Computed values

A neutral aluminum-on-selenium antisite in chalcopyrite copper aluminum diselenide (32-atom cell, from the pure elements) was studied in SevenNet-l3i5 (machine-learned potential), where its defect formation energy equals 3.2 eV. A neutral S vacancy (site 2 of 5) in Cd4HgS5 (space group Cm) (30-atom cell, from the pure elements) was studied in PET-OMAD-S (machine-learned potential), where its defect formation energy equals 1.6 eV. A neutral oxygen interstitial defect in Hf2Zr2C3N (space group No. 166) (32-atom cell, from the pure elements) was studied in BLYP (remark: doubtful: it includes the strain energy of another functional's geometry), where its defect formation energy equals 1.6 eV. A neutral W-on-Ge antisite in WGeSi (space group I4mm) (27-atom cell, from the pure elements) was studied in DFT (PBE) (remark: doubtful: it includes the strain energy of another functional's geometry), where its defect formation energy equals 2.8 eV. A neutral sodium-site vacancy (site 2 of 2) in Na2TaNbO6 (space group No. 5) (30-atom cell, from the pure elements) was studied in r2SCAN meta-GGA, where its defect formation energy equals 5.2 eV. A neutral hafnium-site vacancy (next to 4 I and 4 Si) in Hf2Si2PI (space group No. 99) (24-atom cell, from the pure elements) was studied in DFT-LDA (remark: doubtful: it includes the strain energy of another functional's geometry), where its defect formation energy equals 2.1 eV. A neutral silicon-site vacancy (next to 1 C) in CSi3 (space group No. 156) (36-atom cell, C-rich) was studied in DFT (PBEsol), where its defect formation energy equals -0.7 eV. Within DFT-LDA, a neutral oxygen-site vacancy (site 1 of 3) in aluminum oxide (space group No. 160) (35-atom cell, O-rich) (remark: doubtful: it includes the strain energy of another functional's geometry) is found to have a defect formation energy of 6.2 eV. Within WC, a neutral Ni vacancy in B20 NiSi (space group P213) (32-atom cell, Ni-rich) (remark: doubtful: it includes the strain energy of another functional's geometry) is found to have a defect formation energy of 1.2 eV. A neutral sodium-site vacancy in Na2Ti2Sb2O (space group No. 139) (35-atom cell, from the pure elements) was studied in DFT (PBEsol), where its defect formation energy equals 1.0 eV. Within WC, a neutral nitrogen-site vacancy (site 2 of 2) in Nb4CN3 (space group No. 42) (24-atom cell, from the pure elements) (remark: doubtful: it includes the strain energy of another functional's geometry) is found to have a defect formation energy of 4.7 eV. A neutral titanium-site vacancy in ordered Hf0.5Ti0.5N (space group No. 123) (under +2% of biaxial strain in the (001) plane, 32-atom cell, from the pure elements) was studied in SevenNet-l3i5 (machine-learned potential), where its defect formation energy equals 2.4 eV. Within PET-OMAD-S (machine-learned potential), a neutral hydrogen interstitial defect in spinel magnesium gallate (space group No. 227) (28-atom cell, from the pure elements) is found to have a defect formation energy of 1.9 eV. A neutral sulfur-site vacancy (next to 3 Ga) in a sheet of ordered In0.5Ga0.5S (36-atom cell, from the pure elements) was studied in MACE-MPA-0 (machine-learned potential), where its defect formation energy equals 2.7 eV. Within BLYP, a neutral sodium-site vacancy (site 2 of 2) in Na3ZrF8 (space group No. 63) (24-atom cell, from the pure elements) (remark: doubtful: it includes the strain energy of another functional's geometry) is found to have a defect formation energy of 6.0 eV. Neutral interstitial nitrogen in TaVN (space group No. 129) (24-atom cell, from the pure elements) was studied in PET-OMAD-S (machine-learned potential), where its defect formation energy equals -1.1 eV. Within LAK, a neutral hydrogen interstitial defect in ordered Sn0.75Ge0.25O2 (space group No. 47) (24-atom cell, from the pure elements) (remark: doubtful: it includes the strain energy of another functional's geometry) is found to have a defect formation energy of 1.3 eV. Within r2SCAN+D3(BJ)-ATM, a neutral hafnium-site vacancy (site 1 of 2) in ordered Hf0.75Zr0.25O2 (space group No. 25) (24-atom cell, from the pure elements) (remark: doubtful: it includes the strain energy of another functional's geometry) is found to have a defect formation energy of 17.2 eV. A neutral As interstitial in Nb8As3P5 (space group Cm) (32-atom cell, from the pure elements) was studied in PET-MAD-S 1.6 (machine-learned potential), where its defect formation energy equals 3.9 eV. A neutral lanthanum-site vacancy (site 2 of 2) in cubic lanthana (space group No. 206) (40-atom cell, La-rich) was studied in PET-OMat-S (machine-learned potential), where its defect formation energy equals 12.5 eV. Within r2SCAN meta-GGA, a neutral gallium-on-indium antisite in Ga2InP2As (space group No. 8) (30-atom cell, from the pure elements) (remark: doubtful: it includes the strain energy of another functional's geometry) is found to have a defect formation energy of -0.3 eV. Within rev-vdW-DF2, a neutral tungsten-site vacancy in ordered W0.5Mo0.5Te2 (space group No. 187) (24-atom cell, from the pure elements) is found to have a defect formation energy of 2.4 eV. A neutral gallium-site vacancy in ordered Ga0.5Al0.5P (space group No. 160) (28-atom cell, from the pure elements) was studied in DFT (PBE) (remark: doubtful: it includes the strain energy of another functional's geometry), where its defect formation energy equals 4.3 eV. Within SevenNet-0 (machine-learned potential), a neutral Se vacancy in a sheet of MnP2GeSe6 (30-atom cell, from the pure elements) is found to have a defect formation energy of 0.4 eV. A neutral Ge vacancy in Fe3Ge (space group Pm-3m) (32-atom cell, Fe-rich) was studied in DFT (PBEsol), where its defect formation energy equals 2.1 eV. Within r2SCAN meta-GGA, a neutral scandium-site vacancy in L12 scandium trialuminide (space group No. 221) (32-atom cell, Sc-rich) is found to have a defect formation energy of 2.6 eV. Within PW91, a neutral germanium-site vacancy in ilmenite-type magnesium metagermanate (space group No. 148) (40-atom cell, from the pure elements) (remark: doubtful: it includes the strain energy of another functional's geometry) is found to have a defect formation energy of 10.4 eV. A neutral silicon-site vacancy (4-fold site) in ordered Ge0.5Si2.5N4 (space group No. 166) (28-atom cell, from the pure elements) was studied in DFT (PBE), where its defect formation energy equals 9.6 eV. Within DFT (PBEsol), a neutral oxygen-site vacancy in rutile tin dioxide (24-atom cell, O-rich) is found to have a defect formation energy of 4.1 eV. Within AM05, a neutral titanium-site vacancy in TiRuO4 (space group No. 113) (24-atom cell, from the pure elements) (remark: doubtful: it includes the strain energy of another functional's geometry) is found to have a defect formation energy of 9.3 eV. A neutral sulfur-site vacancy (next to 3 Nb) in NbWS2Se2 (space group No. 156) (24-atom cell, from the pure elements) was studied in MACE-MPA-0 (machine-learned potential) (remark: doubtful: it includes the strain energy of another functional's geometry), where its defect formation energy equals 2.5 eV. Within DFT (PBE), a neutral Ge vacancy in SiGe (space group P3m1) (36-atom cell, Si-rich) (remark: doubtful: it includes the strain energy of another functional's geometry) is found to have a defect formation energy of 2.6 eV.